Simulation summary

crystal	symmetry	method	remark	ω_max(Γ) [cm^-1]
SnSe2	Pa-3	DFT-r2SCAN	without LO-TO splitting	248